Computed values

1. tetragonal TiTaMo2Ge2 (space group P4mm, No. 99): r2SCAN density 9.741 g/cm³, mean distance to the nearest neighbour 2.610 Å, lattice constant a 3.696 Å, lattice constant c 7.061 Å, mean distance from the Mo site to its 8 nearest neighbours 2.661 Å
2. trigonal La2AgGa3 (space group P3m1, No. 156): PBEsol density 7.144 g/cm³, mean distance to the nearest neighbour 2.832 Å, lattice constant a 4.571 Å, lattice constant c 7.643 Å, mean distance from the Ga site to its first shell of neighbours 3.009 Å
3. trigonal WTaSi2C4 (space group P3m1, No. 156): r2SCAN density 8.232 g/cm³, mean distance to the nearest neighbour 1.952 Å, lattice constant a 3.143 Å, lattice constant c 11.06 Å, mean distance from the Ta site to its 4 nearest neighbours 2.068 Å
4. triclinic HgGaAlTe3Se (space group P1, No. 1): r2SCAN density 5.762 g/cm³, mean distance to the nearest neighbour 2.560 Å, lattice constant a 6.115 Å, lattice constant b 6.147 Å, lattice constant c 7.203 Å, mean distance from Te to its 3 nearest neighbours 2.700 Å
5. orthorhombic Hf2Pb2CGe3 (space group Pmm2, No. 25): r2SCAN density 8.008 g/cm³, mean distance to the nearest neighbour 2.523 Å, lattice constant a 3.359 Å, lattice constant b 4.617 Å, lattice constant c 13.39 Å, mean distance from the Hf site to its 4 nearest neighbours 2.539 Å
6. Cd4Zn2SeS3Te2 (space group C2): HSE06 density 5.185 g/cm³, mean distance to the nearest neighbour 2.533 Å, lattice constant a 5.993 Å, lattice constant b 18.03 Å, lattice constant c 5.992 Å, β of the conventional cell 90.22 °
7. cubic RbCaCl3: HSE06 density 2.444 g/cm³, mean distance to the nearest neighbour 2.924 Å, lattice constant a 5.401 Å, mean distance from the Cl site to its 2 nearest neighbours 2.700 Å
8. Ag2Zn3 (space group P-3m1): r2SCAN density 7.932 g/cm³, mean distance to the nearest neighbour 2.581 Å, lattice constant a 4.334 Å, lattice constant c 5.299 Å, mean distance from the Ag site to its 11 nearest neighbours 2.756 Å